Simulation summary

compound & symmetry & case & functional & result \\
\hline
Sr2AgCuSe4 & C2/m & - & DFT (PBEsol) & formation energy -0.94 eV/atom \\
Ca4Zn3CdSi4 & Imm2, orthorhombic & - & r2SCAN meta-GGA & formation energy -0.49 eV/atom \\
BaAgP & P-6m2, hexagonal & - & MS-PBEl & computed Eg 0.17 eV \\
Al4N2PAs & I-42m & - & DFT-LDA & computed Eg 0.00 eV \\
H2As2ZrO6 & P-3m1, trigonal & - & r2SCAN meta-GGA & mh* (harmonic average over directions) 2.062 m0 \\
BaZnBiF & P4/nmm, tetragonal & - & r2SCAN+D3(BJ) & computed Eg 0.00 eV \\
AgCd2GaTe4 & I-42m, tetragonal & - & HSE06 hybrid DFT & computed Eg (direct) 1.341 eV \\
HfNbPd4 & Pmmm, orthorhombic & fixed TaNbPd4 cell & optB88-vdW & electronic DOS in a window of about ±0.2 eV centered on the Fermi energy 0.619 states/eV per atom \\
SbCoF6 & R-3 & - & PET-OMat-S (machine-learned potential) & bulk modulus K 15 GPa \\
Mo2Rh3Ag3 & Amm2, orthorhombic & - & DFT (PBEsol) & θD^el 340.2 K \\
TiNiSb & P4/nmm & - & DFT (PBEsol) & c33 238.2 GPa; c44 34.90 GPa; Poisson's ratio νH in the Hill approximation 0.352; vL (polycrystal) 5.027 km/s; aggregate shear-wave velocity VS 2.399 km/s; θD^el 317.4 K \\
CdCrF6 & R-3, rhombohedral & - & r2SCAN meta-GGA & magnetic moment 0.25 Bohr magnetons per atom \\